At the r2SCAN ΔSCF on r2SCAN+rVV10 geometries level, a Mo atom (in Cl2MoO; bonded to O and 2 Cl, and to 3 Si and 2 Co of the surface) of reacted MoOCl4 (split into Cl2MoO (on Co and Si), Cl (on Si) and Cl (on Co and Si)) on adsorbate-free (111) surface of CoSi2 with Si/Co/Si as its top three atomic layers (coverage 0.91 per nm²) (remark: its lab check passed, but had no case like this; its calibration, in a metal, may not carry over; other products may be lower; less sure for a transition metal in a compound) shows a Mo 3d5/2 core-level binding energy relative to E_F (calibrated against one experimental peak) of 228.43 eV.
At the r2SCAN ΔSCF on HSE06 geometries level, an Al atom (bonded to 4 O at 1.75 to 1.99 Å; 3.8 Å from the defect's centre; 2.9 Å into the amorphous Al2O3 from the interface) at an O vacancy with added F (charge +1; 0.9 Å into the amorphous Al2O3 from the interface) in a stack of amorphous InGaZnO4 capped with amorphous Al2O3 (remark: atoms' shifts narrowly missed their lab check; one small model of the interface; includes a wider rearrangement of the stack; atoms move off their sites; the frozen core made Al's shifts 12% off in test molecules) shows a ΔE_B(Al 2p) referenced to the average line position inside the a-Al2O3 layer without the defect of 0.90 eV.